We ran r²SCAN+rVV10 on LiLu2PS2 (P-3m1) and found that its total magnetic moment per atom is 0.00 Bohr magnetons per atom.
When Nb5Si2B (#46) is calculated with GGA-PBE, the calculated density is 7.23 g cm⁻³, the energy relative to the most stable decomposition products is 6 meV/atom, the cohesive energy of the solid is 6.96 eV per atom and the electronic DOS g(EF) is 0.23 per eV per atom.
We ran GGA-PBE on Mn5O5(OH)3Br2 (Pm) and found that its total magnetic moment per atom is 0.00 Bohr magnetons per atom.
We ran r²SCAN+U on FeRhO4 (Cmmm) and found that its average volume per atom is 10.4 Å³/atom.
When SrAl2ThO6 (#139) is calculated with r²SCAN, the heat of formation is -3.55 eV per atom.
We ran r²SCAN on EuBe3Al2O7 (#8) and found that its calculated density is 4.86 g cm⁻³, its energy relative to the most stable decomposition products is 52 meV/atom and its cohesive energy of the solid is 6.22 eV per atom.
When Cr3GaN (#115) is calculated with r²SCAN, the shear modulus is 68 GPa and the E is 173 GPa.
We ran r²SCAN+rVV10 on Ag2TeSe3 (P63cm) and found that its average volume per atom is 23.8 Å³/atom.
We ran r²SCAN+U on Ba2FeUO6 (#139) and found that its total magnetic moment per atom is 0.00 Bohr magnetons per atom.
When Gd3Ni3IrGa2 (#74) is calculated with r²SCAN (remark: the magnetic order is undecided), the highest magnetic moment on any atom is 7.14 Bohr magnetons, the μ_0M_s is 1.66 T, the modulus of the electron spin polarization P(EF) is 6 % and the energy by which FM order is favored over the best competing order is 2 meV per magnetic atom.
We ran r²SCAN+rVV10 on Bi2MgTe4 (P3m1) and found that its heat of formation is -0.42 eV per atom.
When Cs2ZnCl2F2 (Pnma) is calculated with r²SCAN+rVV10, the heat of formation is -2.42 eV per atom.
We ran r²SCAN+rVV10 on LiAlTe3 (Cc) and found that its heat of formation is -0.54 eV per atom.
When (POCl3)(Cl2) (#7) (gap: HSE06, wavelength: 589, thickness: 500) is calculated with r²SCAN+D4 with independent particles and HSE06's gap, the high-frequency dielectric constant ε∞ in the independent-particle approximation is 2.73.
When FeNi4Al3 (Im-3m) is calculated with r²SCAN, the highest magnetic moment on any atom is 3.04 Bohr magnetons, the μ_0M_s is 0.00 T, the modulus of the electron spin polarization P(EF) is 0.0 % and the energy by which FM order is favored over the best competing order is -116 meV per magnetic atom.
When gadolinium orthoferrite perovskite is calculated with r²SCAN+U, the largest altermagnetic band splitting is 0.09 eV, the average AM spin splitting is 0.014 eV and the energy gain of the most stable altermagnetic configuration over the lowest non-altermagnetic one is 0.4 meV per magnetic atom.
We ran DD-r²SCANH with spin-orbit coupling on YBiF6 (#174) and found that its theoretical band-gap energy is 7.56 eV.
We ran r²SCAN+U on Li2CrVO4 (#74) and found that its theoretical minimum direct band gap is 1.29 eV.
We ran PBEsol+U+V (U and V by linear response) on CaNiF5 (#15) (element: Ni) and found that its largest magnetic moment on any atom calculated with PBEsol+U+V is 0.86 Bohr magnetons.
We ran r²SCAN+U on MnPd2F6 (P-31m) and found that its calculated density is 5.31 g cm⁻³ and its energy relative to the most stable decomposition products is 29 meV/atom.
We ran HSE on SeO2 (selenium(IV) oxide) (#64) and found that its theoretical band-gap energy is 5.10 eV.
When monoclinic ZrO2 (P21/c) is calculated with r²SCANh, the heat of formation is -3.78 eV per atom. When it is measured, the formation enthalpy is -1097.5 kJ/mol, or -3.7916 eV/atom (baddeleyite, 298 K).
When YCu4In (#216) is calculated with GGA-PBE, the theoretical band-gap energy is 0.00 eV.
We ran r²SCAN+rVV10 on Na2US3 (#12) and found that its heat of formation is -1.69 eV per atom.